DFT results

bare Rh(111), ordered monolayer of the alcohol C8H18O (R-OH → RO* + ½ H2, R = octyl); r²SCAN+rVV10 on rev-vdW-DF2 geometries (remark: not checked against measurements; a small difference, which magnifies errors); reaction energy per added molecule (on going from 4.02 to 4.60 per nm², negative if favourable) -0.6 eV; reaction energy per added molecule (on going from 4.60 to 5.36 per nm², negative if favourable) -0.1 eV
clean (1-102) facet of α-phase Al₂O₃, ordered monolayer of the carboxylic acid C19H38O2 (R-COOH → RCOO* + H*, R = octadecyl, H* on a surface anion); r²SCAN+rVV10 on rev-vdW-DF2 geometries (remark: not checked against measurements; a small difference, which magnifies errors); reaction energy per added molecule (on going from 2.74 to 4.11 per nm², negative if favourable) -5.3 eV
bare tetragonal SrTiO3(001), SrO-ended, ordered monolayer of C6H6O (R-OH → RO* + H*, R = phenyl, H* on a surface anion); BEEF-vdW on rev-vdW-DF2 geometries (remark: not checked against measurements; a small difference, which magnifies errors); reaction energy per added molecule (on going from 2.20 to 3.30 per nm², negative if favourable) -1.1 eV; reaction energy per added molecule (on going from 3.30 to 4.95 per nm², negative if favourable) -0.7 eV
clean rutile TiO₂ (110) surface, ordered monolayer of the phosphonic acid C12H24F3O3P (R-PO(OH)2 → RPO3H* + H*, R = 12,12,12-trifluorododecyl, H* on a surface anion); BEEF-vdW on rev-vdW-DF2 geometries (remark: not checked against measurements; sensitive to the slab's thickness; a small difference, which magnifies errors; at one density or more, not every molecule is bonded to the surface; at one density or more, protons moved, so the layer isn't quite the equation's product); reaction energy per added molecule (on going from 3.49 to 3.92 per nm², negative if favourable) -1.2 eV
clean rutile SnO₂ (110) surface, ordered monolayer of the phosphonic acid C6H2F5O3P (R-PO(OH)2 → RPO3H* + H*, R = pentafluorophenyl, H* on a surface anion); r²SCAN+rVV10 on rev-vdW-DF2 geometries (remark: not checked against measurements; sensitive to the slab's thickness; a small difference, which magnifies errors; at one density or more, protons moved, so the layer isn't quite the equation's product); reaction energy per added molecule (on going from 1.86 to 2.33 per nm², negative if favourable) -4.3 eV; reaction energy per added molecule (on going from 2.33 to 3.11 per nm², negative if favourable) -2.4 eV
pristine (010) surface of β-Ga₂O₃, ordered monolayer of the phosphonic acid C10H6F17O3P (R-PO(OH)2 → RPO3H* + H*, R = 1H,1H,2H,2H-perfluorodecyl, H* on a surface anion); r²SCAN+rVV10 on rev-vdW-DF2 geometries (remark: not checked against measurements; the uncoated surface has a lower, rebuilt form; a small difference, which magnifies errors; at one density or more, protons moved, so the layer isn't quite the equation's product; at one density or more, includes a rearrangement of the surface); reaction energy per added molecule (on going from 1.46 to 2.91 per nm², negative if favourable) -4.6 eV
clean rutile GeO₂ (110) surface, ordered monolayer of the sulfonic acid C6H6O3S (R-SO3H → RSO3* + H*, R = phenyl, H* on a surface anion); optB88-vdW on rev-vdW-DF2 geometries (remark: not checked against measurements; sensitive to the slab's thickness; a small difference, which magnifies errors); reaction energy per added molecule (on going from 2.80 to 3.74 per nm², negative if favourable) -1.7 eV
Ta-terminated (0001) face of θ-TaN, ordered monolayer of the thiol C8H18S (R-SH → RS* + ½ H2, R = octyl); r²SCAN+rVV10 on rev-vdW-DF2 geometries (remark: not checked against measurements; the uncoated surface has a lower, rebuilt form; a small difference, which magnifies errors); reaction energy per added molecule (on going from 3.84 to 4.48 per nm², negative if favourable) -4.1 eV; reaction energy per added molecule (on going from 4.48 to 5.38 per nm², negative if favourable) -1.7 eV
bare MgO(100), ordered monolayer of the amine C10H6F17N (R-NH2 → RNH2*, R = 1H,1H,2H,2H-perfluorodecyl); r²SCAN+rVV10 on rev-vdW-DF2 geometries (remark: not checked against measurements; a small difference, which magnifies errors); reaction energy per added molecule (on going from 2.84 to 3.25 per nm², negative if favourable) -0.6 eV; reaction energy per added molecule (on going from 3.25 to 3.79 per nm², negative if favourable) -1.6 eV
bare (0001)-oriented ruthenium surface, ordered monolayer of the carboxylic acid C8H8O2 (R-COOH → RCOO* + ½ H2, R = benzyl); rev-vdW-DF2 (remark: not checked against measurements; a small difference, which magnifies errors); reaction energy per added molecule (on going from 3.17 to 3.97 per nm², negative if favourable) -2.3 eV; reaction energy per added molecule (on going from 3.97 to 4.54 per nm², negative if favourable) 0.2 eV
bare (111)-oriented platinum surface, ordered monolayer of the phosphonic acid C11H25O4P (R-PO(OH)2 → RPO3H* + ½ H2, R = 11-hydroxyundecyl); r²SCAN+rVV10 on rev-vdW-DF2 geometries (remark: not checked against measurements; a small difference, which magnifies errors); reaction energy per added molecule (on going from 3.75 to 4.28 per nm², negative if favourable) -1.7 eV
unmodified GaN (10-10) surface, ordered monolayer of the phosphonic acid C12H27O3P (R-PO(OH)2 → RPO3H* + H*, R = dodecyl, H* on a surface anion); optB88-vdW on rev-vdW-DF2 geometries (remark: not checked against measurements; a small difference, which magnifies errors; at one density or more, protons moved, so the layer isn't quite the equation's product); reaction energy per added molecule (on going from 2.43 to 3.04 per nm², negative if favourable) -6.9 eV; reaction energy per added molecule (on going from 3.04 to 4.06 per nm², negative if favourable) -3.4 eV
unmodified AlN (10-10) surface, ordered monolayer of the thiol C4H10S (R-SH → RS* + H*, R = butyl, H* on a surface anion); optB88-vdW on rev-vdW-DF2 geometries (remark: not checked against measurements; a small difference, which magnifies errors); reaction energy per added molecule (on going from 2.59 to 3.24 per nm², negative if favourable) -3.6 eV; reaction energy per added molecule (on going from 3.24 to 4.32 per nm², negative if favourable) -3.1 eV